formula & system & functional & remark & coverage-induced shift of the transition-state energy from its clean-surface value, both relative to the gas phase [eV] \\
\hline
reaction Ir(MeCp)(chd)* → Ir(chd)* + (MeCp)* on Ir(111) precovered with 5.6 NH per nm² & 1.61 nm² cell, chd: 1,3-cyclohexadiene & r2SCAN+rVV10//rev-vdW-DF2 & the same calculation in rev-vdW-DF2 missed its lab check on clean surfaces' barriers; the layer has a lower arrangement that the search missed; the search may have missed a lower arrangement of the layer; the clean surface's value is doubtful; DFT didn't follow the whole path; it binds differently on the clean surface & 2.10 \\
N$_2$H$_4$* → NH$_2$NH* + H* on Ru(10$\bar{1}$5) with 1.2 chd per nm² & 1.69 nm² cell, chd: 1,3-cyclohexadiene & r2SCAN+rVV10//rev-vdW-DF2 & the same calculation in rev-vdW-DF2 missed its lab check on clean surfaces' barriers; the clean surface's cell may differ in width & 0.43 \\
HCOOH* dissociation into CHOH* + O* on the Rh(111) surface at an acac coverage of 1.9 nm⁻² & 1.57 nm² cell, acac: acetylacetonate & rev-vdW-DF2 & this method missed its lab check on clean surfaces' barriers; the barrier may be too high, as the path starts above the reactants' lowest state; the clean surface's value is doubtful; the clean surface's cell may differ in width & 0.02 \\